Computed values

Crystal; Symmetry; System; Functional; Result; lab value
Hf₃Ti₃Au₂; Pmmm, No. 47; superlattice with 1/1 periodicity; PET-OMat-S (machine-learned potential); bulk elastic modulus 118 GPa; -
Nb3Te; Pm-3n; -; DFT-HSE06; calculated band gap E_g 0.0 eV; band gap 0 eV (A15, a metal, no gap)